Simulation summary

1. rhombohedral B2N2ScZr2 (space group R-3m, rhombohedral), spin-orbit: if heavy: DFT (r2SCAN) phonon-limited resistivity along the most conductive direction at 300 K 14.01 μΩ·cm, maximum-to-minimum directional resistivity ratio 8.46, phonon-limited resistivity at 77 K from the Ziman formula (r2SCAN, including any spin-orbit correction) 1.19 μΩ·cm, r2SCAN phonon-limited temperature coefficient of resistivity α at 300 K with any correction for spin-orbit coupling 0.472 % per K, r2SCAN Drude scattering time τ of electrons at 300 K, including any SOC correction 15.6 fs, Drude plasma frequency from r2SCAN, SOC-corrected where applicable 3.97 eV
2. cubic CaH3Ni (space group Pm-3m, cubic): DFT (PBEsol) phonon-limited resistivity along the most conductive direction at 300 K 2.55 μΩ·cm, maximum-to-minimum directional resistivity ratio 1.00, phonon-limited electrical resistivity at 77 K from the Ziman formula 0.13 μΩ·cm, phonon-limited temperature coefficient of resistivity α (300 K) 0.767 % per K, electron mean free time in the Drude model at 300 K 69.9 fs, PBEsol plasma energy 5.24 eV
3. Ti4GeB4N (space group P63/mmc): DFT (PBEsol) phonon-limited resistivity along the most conductive direction at 300 K 32.28 μΩ·cm, maximum-to-minimum directional resistivity ratio 1.17, phonon-limited electrical resistivity at 77 K from the Ziman formula 2.12 μΩ·cm, phonon-limited temperature coefficient of resistivity α (300 K) 0.475 % per K, electron mean free time in the Drude model at 300 K 12.5 fs, PBEsol plasma energy 3.31 eV
4. rhombohedral B4Hf2NTi (space group R-3m, rhombohedral): DFT (r2SCAN) phonon-limited resistivity along the most conductive direction at 300 K 11.35 μΩ·cm, maximum-to-minimum directional resistivity ratio 1.14, ρph(77 K) from Ziman's formula with r2SCAN 0.92 μΩ·cm, temperature coefficient of the phonon-limited resistivity at 300 K in r2SCAN 0.481 % per K, Drude momentum relaxation time at T = 300 K calculated with r²SCAN 17.8 fs, ħω_p (r²SCAN) 4.81 eV
5. MnCo3 (space group P4/mmm): DFT (PBEsol) phonon-limited resistivity along the most conductive direction at 300 K 15.07 μΩ·cm, average phonon-limited current spin polarization 85 %, magnitude of the mean phonon-limited current spin polarization 85 %, maximum spin polarization of the phonon-limited current over all directions 92 %
6. orthorhombic FeNi2 (space group Immm, orthorhombic): DFT (PBEsol) phonon-limited resistivity along the most conductive direction at 300 K 2.09 μΩ·cm, average phonon-limited current spin polarization 89 %, magnitude of the mean phonon-limited current spin polarization 89 %, maximum spin polarization of the phonon-limited current over all directions 95 %
7. rhombohedral Fe8Sn (space group R-3, rhombohedral): DFT (PBEsol) phonon-limited resistivity along the most conductive direction at 300 K 14.20 μΩ·cm, average phonon-limited current spin polarization 84 %, magnitude of the mean phonon-limited current spin polarization 84 %, maximum spin polarization of the phonon-limited current over all directions 85 %
8. orthorhombic FeNi5 (space group Cmmm, orthorhombic): DFT (PBEsol) phonon-limited resistivity along the most conductive direction at 300 K 1.93 μΩ·cm, average phonon-limited current spin polarization 89 %, magnitude of the mean phonon-limited current spin polarization 89 %, maximum spin polarization of the phonon-limited current over all directions 92 %